With r²SCAN-L, we obtain for LaO<sub>8</sub>Sc<sub>2</sub>Y in Cm a median optical transition energy of 7.898 eV. With TASK, we obtain for Th3P4-type As<sub>4</sub>Th<sub>3</sub> a median optical transition energy of 3.452 eV. Calculations on HfO<sub>8</sub>Zr<sub>3</sub> in I-42m with r2SCAN yield a median optical transition energy of 8.852 eV. Calculations on a neutral Al-on-Ga antisite in InGa2Al5N8 in C222 (32-atom cell) with PBEsol yield a median optical transition energy of 7.544 eV. Calculations on Zn4SSe3 in Cm with LC-ωPBE yield a median optical transition energy of 11.76 eV. With PBEsol, we obtain for Al<sub>2</sub>Rb<sub>2</sub>S<sub>3</sub>Se in P1 a median optical transition energy of 6.748 eV and a ΔH<sub>mix</sub> relative to RbAlS<sub>2</sub> (C2/c) and RbAlSe<sub>2</sub> (C2/c) of 1.644 meV atom⁻¹. Calculations on GeO<sub>4</sub>Zn<sub>2</sub> in I-42d with HSE06 yield a median optical transition energy of 12.19 eV. Calculations on AlBr<sub>4</sub>Cu in C2 with r2SCAN yield a median optical transition energy of 8.607 eV. Calculations on CsO<sub>5</sub>SbSr<sub>2</sub> in Immm with PBEsol yield a median optical transition energy of 8.784 eV. Calculations on Pb<sub>2</sub>SeTe in I4<sub>1</sub>/amd with optB88-vdW yield a median optical transition energy of 2.118 eV. With SOGGA11-X, we obtain for Cd<sub>2</sub>Hg<sub>3</sub>S<sub>3</sub>Se<sub>3</sub>Zn in Cm a median optical transition energy of 7.549 eV. Calculations on Al<sub>2</sub>AsN in Cm with r2SCAN yield a median optical transition energy of 5.457 eV and a ΔH<sub>mix</sub> relative to AlN (P63mc) and AlAs (P63mc) of 238.6 meV atom⁻¹.